Computed values

LDA predicts that Cr7Ir [I4/mmm] (remark: doubtful) has a density of states within about 0.2 eV of the Fermi energy of 1.089 states/eV per atom, an electron spin polarization in an energy window around E$_F$ of 41.69 % and a max. atomic spin moment m$_s$ of 1.175 μ_B.

PBEsol gives Ga$_2$PSb [#156] (+0.5% strain applied along the [1$\bar{1}$00] axis) a density of states within about 0.2 eV of the Fermi energy of 0.053 states/eV per atom, a total energy per atom referenced to zero strain of 0.181 meV/atom and a tension-positive uniaxial stress of 0.475 GPa.

r2SCAN predicts that AlIn$_2$NSb$_2$ [#156] has a density of states within about 0.2 eV of the Fermi energy of 0.160 states/eV per atom.

WC predicts that WS (tungsten monosulfide) [#109] (lattice parameters set to NbS values) has a density of states within about 0.2 eV of the Fermi energy of 0.803 states/eV per atom and a mean Fermi speed of 3.952 10⁵ m/s.